Simulation summary

amorphous In-Ga mixed oxide with a molar In-to-Ga ratio of 3:1, In atom (bonded to 5 O; to 6 O without the defect; 2.66 Å from the defect) at an O vacancy (charge 0; the missing O was bonded to 3 In and 1 Ga; nearest metals In at 1.7 Å, In at 2.0 Å, Ga at 2.4 Å, In at 2.7 Å and In at 3.6 Å) by r²SCAN (remark: not checked against measurements; a learned potential made the glass; with the core hole its sign may differ) -> initial-state In 1s core-level shift (CLS) from the mean In binding energy in the defect-free film 0.37 eV, initial-state In 1s core-level binding energy shift relative to the same atom in the defect-free structure -0.02 eV
amorphous In-Zn oxide (In:Zn = 5:1), In atom (bonded to 6 O; 3.34 Å from the defect) at interstitial H (charge -1; as H on metal; nearest metals Zn at 1.8 Å, In at 2.0 Å, In at 3.3 Å, In at 3.3 Å and In at 3.4 Å) by r²SCAN (remark: not checked against measurements; a learned potential made the glass; usually not the lowest form at this charge; without the cell's charged background, about 0.2 eV higher per unit of positive charge; with the core hole its sign may differ) -> initial-state In 1s core-level shift (CLS) from the mean In binding energy in the defect-free film 0.09 eV, initial-state In 1s core-level binding energy shift relative to the same atom in the defect-free structure 0.05 eV
amorphous 2:3:1 indium-gallium-zinc oxide, In atom (bonded to 5 O and 1 H; to 5 O without the defect; 2.01 Å from the defect) at an O vacancy holding one H (charge -1; as H on metal; the missing O was bonded to 1 In and 2 Ga; nearest metals In at 1.8 Å, Ga at 1.8 Å, Ga at 2.4 Å, Zn at 2.8 Å and In at 2.9 Å) by r²SCAN (remark: not checked against measurements; a learned potential made the glass; metals trap two of the electrons, and in HSE06 such forms are almost never as stable as charge +1; without the cell's charged background, about 0.2 eV higher per unit of positive charge; with the core hole its sign may differ) -> initial-state In 1s core-level shift (CLS) from the mean In binding energy in the defect-free film 0.12 eV, initial-state In 1s core-level binding energy shift relative to the same atom in the defect-free structure -0.27 eV
amorphous In-Ga-Zn oxide (In:Ga:Zn = 10:1:1), In atom (bonded to 5 O; to 6 O without the defect; 2.53 Å from the defect) at an O vacancy (charge +2; the missing O was bonded to 4 In; nearest metals In at 2.3 Å, In at 2.5 Å, In at 2.5 Å, In at 3.1 Å and In at 3.6 Å) by r²SCAN (remark: not checked against measurements; a learned potential made the glass; without the cell's charged background, about 0.2 eV higher per unit of positive charge; with the core hole its sign may differ) -> initial-state In 1s core-level shift (CLS) from the mean In binding energy in the defect-free film 0.40 eV, initial-state In 1s core-level binding energy shift relative to the same atom in the defect-free structure 0.01 eV
amorphous In-Ga-Zn oxide (In:Ga:Zn = 4:1:1), In atom (bonded to 6 O; 2.76 Å from the defect) at interstitial H (charge +1; as a hydroxyl; nearest metals In at 2.5 Å, In at 2.5 Å, In at 2.8 Å, In at 3.0 Å and In at 3.3 Å) by r²SCAN (remark: not checked against measurements; a learned potential made the glass; without the cell's charged background, about 0.2 eV higher per unit of positive charge; with the core hole its sign may differ) -> initial-state In 1s core-level shift (CLS) from the mean In binding energy in the defect-free film -0.33 eV, initial-state In 1s core-level binding energy shift relative to the same atom in the defect-free structure 0.25 eV
amorphous 5:1:3 indium-gallium-zinc oxide, In atom (bonded to 5 O; 3.93 Å from the defect) at an O vacancy (charge +2; the missing O was bonded to 2 In and 2 Zn; nearest metals Zn at 1.8 Å, Zn at 2.0 Å, In at 2.4 Å, In at 2.4 Å and Ga at 3.1 Å) by r²SCAN (remark: not checked against measurements; a learned potential made the glass; includes a lasting rearrangement of the glass; without the cell's charged background, about 0.2 eV higher per unit of positive charge; with the core hole its sign may differ) -> initial-state In 1s core-level shift (CLS) from the mean In binding energy in the defect-free film -0.14 eV, initial-state In 1s core-level binding energy shift relative to the same atom in the defect-free structure 0.06 eV
amorphous In-Ga mixed oxide with a molar In-to-Ga ratio of 1:1, In atom (bonded to 5 O; to 6 O without the defect; 2.70 Å from the defect) at an O vacancy (charge +2; the missing O was bonded to 3 In and 1 Ga; nearest metals In at 2.4 Å, In at 2.5 Å, Ga at 2.7 Å, In at 2.7 Å and Ga at 3.2 Å) by r²SCAN (remark: not checked against measurements; a learned potential made the glass; the structure isn't a minimum in HSE06; without the cell's charged background, about 0.2 eV higher per unit of positive charge; with the core hole its sign may differ) -> initial-state In 1s core-level shift (CLS) from the mean In binding energy in the defect-free film 0.34 eV, initial-state In 1s core-level binding energy shift relative to the same atom in the defect-free structure 0.38 eV
amorphous 3:1:1 indium-gallium-zinc oxide, In atom (bonded to 5 O; 3.97 Å from the defect) at an O vacancy with one H 2.2 Å away (charge -1; as H on metal; the missing O was bonded to 2 In and 1 Zn; the metals nearest to the vacant site are In at 1.6 Å, Zn at 1.7 Å, In at 2.4 Å, Ga at 3.3 Å and In at 3.5 Å) by r²SCAN (remark: not checked against measurements; a learned potential made the glass; it may ionize in a larger cell; metals trap two of the electrons, and in HSE06 such forms are almost never as stable as charge +1; without the cell's charged background, about 0.2 eV higher per unit of positive charge; with the core hole its sign may differ) -> initial-state In 1s core-level shift (CLS) from the mean In binding energy in the defect-free film 0.11 eV, initial-state In 1s core-level binding energy shift relative to the same atom in the defect-free structure -0.01 eV